Computed values

Ag₉InSnSb (P4mm, No. 99); DFT-PBEsol; calculated band gap: 0.00 eV
Ti4NbN5 (C2/m), +2.25% biaxial strain in the (100) plane; GFN1-xTB (tight binding); energy relative to the unstrained cell: 11.16 meV/atom; mean in-plane stress, positive in tension: 8.706 GPa
CdZnGe₂O₆ (R3, No. 146); HSE06@PBE; calculated smallest direct gap: 3.736 eV
MnGeN₂ (P3m1, No. 156), (0001) plane strained biaxially by +1%; DFT-PBE (remark: not the ground state; doubtful); density of states within about 0.2 eV of the Fermi level: 0.617 states/eV per atom; spin polarisation near the Fermi level: -5.43 %; energy relative to the unstrained cell: 0.663 meV/atom
ordered Sc₀.₈In₀.₂N (R-3m, No. 166); DFT-r2SCAN; energy of formation: -1.73 eV per atom
δ-Ni₅Ga₃, uniaxial [100] strain of +3%; WC; density of states within about 0.2 eV of the Fermi level: 0.457 states/eV per atom; energy relative to the unstrained cell: 2.637 meV/atom; uniaxial stress, positive in tension: 3.201 GPa
GaAlNAs (P3m1); DFT-PBEsol; lattice constant a: 3.520 Å; lattice constant c: 5.985 Å; density: 4.799 g/cm³; mean distance to the nearest neighbour: 2.084 Å; shortest distance from As to its first shell of neighbours: 2.323 Å; longest distance from As to its first shell of neighbours: 2.482 Å
Mg2HgSeTe2 (I-4m2), on the lattice of Cd2HgSeTe2; HSE03; calculated smallest direct gap: 1.315 eV
MgSnN₂ (R3m, No. 160); SevenNet-0+D3(BJ) (machine-learned potential) (remark: without LO-TO splitting); top optical phonon: 649 cm⁻¹
NiAl₃ (Imm2, No. 44); DFT-PBE; volume: 14.7 Å³ per atom
HfTiIr₂Si₄ (Pm, No. 6), under an applied pressure of 3 GPa; DFT-PBE; density of states within about 0.2 eV of the Fermi level: 0.540 states/eV per atom
KFeAs₃O₉ (R3, No. 146); PBE+U; lattice constant a: 10.85 Å; lattice constant c: 7.471 Å